DFT results

## wurtzite gallium nitride, Mg–F defect pair (Mg_Ga–F_N), charge 0, spin 1/2, about C1 symmetry, nucleus: Mg with 1 F at 1.99 Å and 3 N at 2.01 to 2.02 Å, part of the defect, 3.32 Å from the atom with the most spin
HSE results
remark: this charge is never the stable one; the isotropic part lacks core polarization
isotropic hyperfine constant a(²⁵Mg): -1.86 MHz
axial component b of the ²⁵Mg hyperfine tensor (A_∥ = A_iso + 2b): -0.56 MHz

## alpha-Al2O3 (space group R-3c), Mo on Al's site, charge 0, spin 3/2, about C3 symmetry, nucleus: Al with 6 O at 1.82 to 1.99 Å, 3.27 Å from the atom with the most spin, mean of 3 alike
DD-PBE0 on HSE06 geometries results
net unpaired spin inside the atomic Voronoi polyhedron: 0.004 electrons

## Rh(EtCp)(chd) adsorbed on Rh(111) precovered with 5.7 NH per nm², 1.57 nm² cell, chd: 1,3-cyclohexadiene
RPBE//rev-vdW-DF2 results
remark: the same calculation in rev-vdW-DF2 missed its lab check on clean surfaces; it binds differently on the clean surface
shift in adsorption energy vs. the clean surface (positive if weaker): -0.12 eV

## HfZrO4 (HZO) (space group #7), Ge-for-Hf substitution (Ge_Hf), net spin 0 μB at charge 0 and 1 μB at charge -1
HISS results
remark: one charge is never the lowest (negative U); such values missed their lab check
vertical excitation energy from the defect level to the CBM, initial charge state -1: 3.77 eV

## inward diffusion of H at the Si-terminated C49-TiSi2(021) surface, axes a < c < b, the most weakly bound atom of an adsorbed layer of 9.8 H atoms/nm² (8 per cell), with the others left on the surface, from its most stable site up to 2.37 Å deep to that 2.37 to 4.73 Å deep
BEEF-vdW on rescaled rev-vdW-DF2 geometries results
remark: not checked against measurements; the real surface would probably be partly covered by its own adatoms; metastable, as a structure with another adatom moved lies lower; a lower minimum on the outer side makes the barrier from there higher; the saddle leads to a state with another adatom moved; not the effective barrier, as the route passes a lower minimum that would trap the atom
energy of the saddle point relative to the starting site, without zero-point energy: 0.15 eV

## ZrC (zirconium carbide) (space group #225), Nb-for-Zr substitution (Nb_Zr)
r²SCAN results
remark: not checked against measurements
Nb impurity formation energy, referenced to bulk Nb and bulk Zr: 0.49 eV

## reactant complex of the gas-phase insertion Ti(N(CH3)2)2Cl2 + SiCl2 → Ti(N(CH3)2)2(SiCl3)Cl, singlet
ωB97X-D3(BJ) results
length of the Ti–Cl bond that is cleaved in the reaction: 2.59 angstrom
MBO(Ti–Cl) for the bond broken during the reaction: 0.45
separation of the titanium and silicon atoms between which the reaction forms a bond: 3.21 angstrom
Ti-Si MBO (bond formed on reaction): 0.03
separation of the silicon and chlorine atoms between which the reaction forms a bond: 2.24 angstrom
Si-Cl MBO (bond formed on reaction): 0.80

## indium zinc oxide (amorphous, 1 In per 3 Zn), Zn atom (with a share of the trapped electrons; neighbours O at 1.93, 2.00 and 2.20 Å; nearest metal In at 2.53 Å; 2.84 Å from the defect) at an O vacancy holding one H (charge -1; as H on metal; the missing O was bonded to 2 In and 2 Zn; nearest metals Zn at 2.1 Å, In at 2.2 Å, In at 2.3 Å, Zn at 2.8 Å and Zn at 3.0 Å)
r²SCAN results
remark: not checked against measurements; a learned potential made the glass; it may ionize in a larger cell; metals trap two of the electrons, and in HSE06 such forms are almost never as stable as charge +1; without the cell's charged background, about 0.2 eV higher per unit of positive charge; with the core hole its sign may differ
initial-state Zn 1s core-level binding energy shift relative to the Zn average in the defect-free film: 0.78 eV
defect-induced initial-state shift in the Zn 1s binding energy of the same atom: 0.70 eV

## A-type lanthanum oxide, Ge–F defect pair (Ge_La–F_O), charge -1, spin 1/2, on the O site with 4 La at a mean 2.39 Å, about C1 symmetry, nucleus: F with 3 La at 2.45 to 2.50 Å and 2 O at 2.79 to 2.80 Å, part of the defect, 3.21 Å from the atom with the most spin
DD-PBE0 on HSE06 geometries results
remark: this charge is never the stable one
isotropic ¹⁹F hyperfine coupling constant: 14.6 MHz
anisotropic hf coupling A_aniso of ¹⁹F (A∥ = A_iso + 2A_aniso): 3.89 MHz
net unpaired spin inside the atomic Voronoi polyhedron: 0.006 electrons

## titanium-doped GeO2 in the rutile (P42/mnm) structure (Ti on 6.25% of Ge sites, 2.2×10²¹ Ti atoms per cm³), periodic array of neutral dopants, at the undoped r2SCAN lattice, no spin-orbit coupling
TASK on r²SCAN geometries results
remark: not checked against measurements
impurity potential seen by electrons 1.89 eV from E_C at a crystal momentum transfer of 0.90 Å⁻¹ (rms matrix element × V_cell): 38 eV Å³

## the gas-phase ligand exchange SnCl4 + BBr3 → SnBrCl3 + BBr2Cl
PBE0-D3(BJ)//ωB97X-D3(BJ) results
remark: not checked against measurements; part of the path wasn't followed, so the barrier may be higher
activation enthalpy ΔH‡ at 298 K relative to separated reactants (singlet pathway): 36.3 kJ mol⁻¹

## monoclinic hafnium oxide (space group #14), In–Al defect pair (In_Hf–Al_Hf), charge -1, spin 1/2, about C1 symmetry, nucleus: Hf with 7 O at 2.04 to 2.25 Å, 6.69 Å from the atom with the most spin
r²SCAN on HSE06 geometries results
remark: this charge is never the stable one; the isotropic part lacks core polarization
A_iso(¹⁷⁷Hf): 1.72 MHz
¹⁷⁷Hf anisotropic hyperfine parameter b (A∥ = a + 2b): 0.25 MHz

## gallium zinc oxide (amorphous, 1 Ga per 1 Zn), Ga atom (bonded to 4 O; 3.23 Å from the defect) at an O vacancy holding one H (charge +1; as H on metal; the missing O was bonded to 2 Ga and 1 Zn; nearest metals Ga at 1.6 Å, Ga at 2.0 Å, Zn at 2.5 Å, Zn at 3.1 Å and Zn at 3.3 Å)
r²SCAN results
remark: such values missed their lab check; a learned potential made the glass
C_Q (e²qQ/h) of ⁷¹Ga: 17.4 MHz
η (EFG): 0.46

## pristine TiN(100), C atom (bonded to 2 H, N and C) of intact adsorbed HNEtMe, coverage 0.86 per nm²
r²SCAN on r²SCAN+rVV10 geometries results
remark: the hole is probably overscreened in this small cell
Bader charge of C with the core hole (hole charge included): -0.79 e
increase in the adsorbate's Bader electron population with the core hole (an overestimate of the charge transfer): 0.59

## gaseous Co(SiClF2)(tmeda)Cl, tmeda: tetramethylethylenediamine
ωB97M-V//ωB97X-D3(BJ) results
spin-state splitting ΔE_DQ = E(doublet) − E(quartet): 42.5 kJ mol⁻¹

## diamond (carbon), Mo at a substitutional site (Mo_C), charge +1, spin 1/2, about C2v symmetry, nucleus: C with 3 C at 1.50 to 1.54 Å and 1 Mo at 1.86 Å, 1.86 Å from the atom with the most spin, mean of 2 alike
HSE results
smallest-magnitude principal value of the ¹³C hyperfine tensor: -12.6 MHz
middle principal component of the carbon-13 HFC tensor (ordered by magnitude): -12.8 MHz
¹³C hyperfine tensor eigenvalue with the largest absolute value: -15.6 MHz
core-polarization contribution to the ¹³C isotropic hyperfine coupling constant: 2.62 MHz

## bilayer of GaSe-type GaInTe2 (Te-Ga-In-Te from the bottom) in AbbA BccB stacking, sites lettered from the bottom, anions in capitals
rev-vdW-DF2 results
remark: not checked against measurements
potential step ΔV (upper minus lower vacuum): -225.2 mV
interlayer shear mode frequency in the rigid-layer approximation: 12.8 cm⁻¹
interlayer breathing mode of rigid layers: 20.6 cm⁻¹

## ligand dissociation Ti(CH3CH(CH3)O)* → Ti* + CH3CH(CH3)O* on the mixed Si/Ti-terminated (0001) face of Ti5Si3
harmonic transition-state theory on optB88-vdW//rev-vdW-DF2 results
remark: the same calculation in rev-vdW-DF2 missed its lab check on barriers; the program warned about an electronic state
base-10 logarithm of the forward reaction rate constant in s⁻¹ at 200 °C: 5.2
base-10 logarithm of the forward reaction rate constant in s⁻¹ at 300 °C: 6.4
base-10 logarithm of the forward reaction rate constant in s⁻¹ at 400 °C: 7.3
log10 of the backward rate constant in site⁻¹ s⁻¹ at 300 °C and unit coverages: 2.4

## ZrO2 (Pca2₁) doped with Ti at 12.5% of the cation sublattice, (001) film at -2% biaxial strain, one quasi-random Zr28Ti4O64 cell, uniform polarization reversal with oxygen crossing the cation planes, through Pbcm
GGA-PBEsol results
remark: not checked against measurements
polarisation switching barrier: 87.8 meV per formula unit
reaction energy of polarization switching, E_final − E_initial, without dopant rearrangement: 0.1 meV per formula unit
c-axis spontaneous polarization, half the polarization change on switching: 64.5 μC/cm²

## [MoO2(C2HO4)2(H2O)](aq), distorted octahedral, singlet, ligand bound by 3 carboxyl O, protonated at carboxyl O ×2; ligand, in any protonation state: oxalate
B3LYP-D4/C-PCM with no outer waters results
shortest Mo–ligand bond distance among the carboxyl O donors: 1.994 angstrom
d_max(Mo–O_carboxyl): 2.330 angstrom
Mo–O_oxo distance: 1.688 angstrom
Mo–O distance to the aqua ligand: 2.299 angstrom

## bare AlN(10-10), ordered monolayer of the carboxylic acid C12H24O3 (R-COOH → RCOO* + H*, R = 11-hydroxyundecyl, H* on a surface anion), 4.32 molecules per nm², 2 per cell
BEEF-vdW on rev-vdW-DF2 geometries results
remark: not checked against measurements
reaction energy per molecule relative to the uncoated surface and gas-phase molecules (negative = favorable): -4.55 eV

## rutile germanium dioxide (space group #136), Si–Ga defect pair (Si_Ge–Ga_Ge), charge 0, spin 1/2, about Cs symmetry, nucleus: Ge with 6 O at 1.88 to 1.93 Å, 4.29 Å from the atom with the most spin
DD-PBE0 on HSE06 geometries results
remark: the isotropic part lacks core polarization
⁷³Ge isotropic HF parameter a: 0.97 MHz
⁷³Ge anisotropic hf coupling A_aniso (A∥ = A_iso + 2A_aniso): 0.01 MHz

## oxygen-vacancy–fluorine complex near the interface of an amorphous HfO2 film on amorphous Al2O3, 5.0 Å into the amorphous Al2O3 from interface 1
HISS results
remark: one site in one model; includes a wider rearrangement of the stack; a lower state of another sort isn't counted; an unsure charge correction; a lower structure may be missing; not checked against measurements
fluorine binding energy (positive when bound, relative to the free atom) for E_F at the top of the valence band of amorphous HfO2: 2.56 eV
dissociation energy for release of a free F atom, E_F at midgap of a-HfO2: 5.74 eV

## hydroxylated (001) surface of anatase TiO2 with 4.7 terminal OH groups per nm², C atom (in C9H24N3Ti; bonded to 3 H and N; one of 3 alike) of the adsorbed product of the step O-H* + Ti(NEtMe)4 → O-Ti(NEtMe)3* + HNEtMe, coverage 0.78 per nm²
r²SCAN ΔSCF on r²SCAN+rVV10 geometries results
remark: its lab check passed, but had no case like this; the real surface's full reconstruction is left out; the product may have lower forms
binding energy E_b of the carbon 1s level with respect to the vacuum level of the surface without adsorbates (calibrated to one measured line): 290.43 eV

## cubic SrTiO3 (space group Pm-3m), Mn on Sr's site
r²SCAN results
Q_Bader(Mn), q = +2: 1.93 e
Q_Bader(Mn), q = +1: 1.75 e
Q_Bader(Mn), q = 0: 1.51 e

## α-germanium, N–C defect pair (N_Ge–C_Ge), at the measured lattice, charge -2, spin 1/2, about C1 symmetry
PBEsol on HSE06 geometries results
remark: probably depends on the cell's size
total spin population on the C atoms: 0.00 electrons
total spin population on the Ge atoms: 1.00 electrons
total spin population on the N atoms: 0.00 electrons

## monolayer of MoS2, then modified (S replaced by Cl: 1.4 per nm²), recoil ejection of Mo from the surface, kick along the outward normal to the Mo atom, which has 5 Mo-S and 1 Mo-Cl bonds to the surface and lies 1.77 Å below the highest atom, 1.40 nm² cell at 0 K
r²SCAN+rVV10 on r²SCAN geometries results
remark: not checked against measurements
frozen-geometry removal energy E_rem of neutral Mo: 11.33 eV

## Pt(111)-(2×2) with 0.25 ML of O in fcc sites, O atom (in C9H9O3Ru; bonded to C; O-C 1.14 Å) of the adsorbed product of the step Ru(dmbd)(CO)3 → C9H9O3Ru* + H* (Ru(dmbd)(CO)3 dissociates at a C-H bond of one of the diene's methyls; dmbd = 2,3-dimethylbutadiene), coverage 0.94 per nm²
RPBE ΔSCF on r²SCAN+rVV10 geometries results
remark: not checked against measurements; the program warned about the relaxation's electronic state; the product may have lower forms
O 1s CLS after adding the surface's pre-adsorption work function (ref. O bonded to C in Ru(dmbd)(CO)3 gas): -0.83 eV

## an extra Ag atom in amorphous LaAlO3, Fermi level at mid-gap
HSE06 on r²SCAN geometries results
remark: not checked against measurements; a learned potential made the glass
most stable charge state: 1 e

## a-In–Ga–Zn–O with cation ratio In:Ga:Zn = 3:2:1, O atom (bonded to 2 In, 1 Ga and 1 Zn; to 2 In and 1 Ga without the defect; 3.47 Å from the defect) at an O vacancy holding two H (charge +2; as one H on metal and a hydroxyl; the missing O was bonded to 2 In, 1 Ga and 1 Zn; nearest metals Zn at 1.8 Å, Ga at 1.9 Å, In at 2.8 Å, In at 2.8 Å and In at 3.2 Å)
LAK on r²SCAN geometries results
remark: such values missed their lab check; a learned potential made the glass
electric quadrupole coupling constant C_Q of the O-17 nucleus: 2.89 MHz

## MoSi2 (space group I4/mmm), S trapped at a vacancy of Si
r²SCAN+rVV10 on rescaled r²SCAN geometries results
remark: not checked against measurements
base-10 logarithm of the number of vacancies per host atom needed to bind half of the sulfur atoms at 100 °C: -99.9
base-10 logarithm of the number of vacancies per host atom needed to bind half of the sulfur atoms at 400 °C: -55.3
base-10 logarithm of the number of vacancies per host atom needed to bind half of the sulfur atoms at 800 °C: -34.7

## PtAl2 (platinum dialuminide) (space group #225), S in an interstitial position (S_i), most stable site, S takes a site of Pt and pushes that atom out, S next to 8 Al, host Pt displaced off the lattice sites
r²SCAN results
remark: rough, from a coarse k-mesh
relaxation volume: 10.6 Å3